First-principles data

Hg2S2O7(101) surface (P2)
functional: DFT (r2SCAN)
ionization energy: 7.95 eV

VTe (P4/nmm), (001) surface
functional: r²SCAN+rVV10
ionization energy: 4.97 eV

RhAg2CO2F6(001) surface (P-1)
functional: DFT (r2SCAN)
ionization energy: 7.15 eV

Zn2Co3IrS8 (R-3m), (10-11) surface, no spin
functional: DFT (r2SCAN)
ionization energy: 4.93 eV